Calculated properties

the reaction Zn(C2H5)F* → Zn(C2H5)* + F* on Ru(0001)
functional: RPBE//rev-vdW-DF2
remark: the top lies below the separated reactants or products
barrier height from the adsorbed reactant to the transition state: -0.07 eV
apparent activation energy relative to the gas-phase reactant: -0.55 eV

reaction Mo((CH3)3CN)2(CH3)Cl* → Mo((CH3)3CN)2Cl* + CH3* on Mo(110)
functional: optB88-vdW//rev-vdW-DF2
remark: the same calculation in rev-vdW-DF2 missed its lab check; a ligand is bound by another atom than usual; further bonds break past the saddle
barrier height from the adsorbed reactant to the transition state: 0.17 eV

reaction Rh(acac)(CO)2* → Rh(CO)2* + acac* on Rh(111) precovered with 5.7 NH per nm², 1.57 nm² cell, acac: acetylacetonate
functional: r²SCAN+rVV10//rev-vdW-DF2
remark: the same calculation in rev-vdW-DF2 missed its lab check on clean surfaces' barriers; DFT didn't follow the whole path; the slab's lower magnetic state isn't used
barrier height from the adsorbed reactant to the transition state: 1.57 eV
apparent activation energy relative to the gas-phase reactant: -1.38 eV
transition-state destabilization relative to the clean surface, both energies referenced to the gas (positive = less stable): 1.62 eV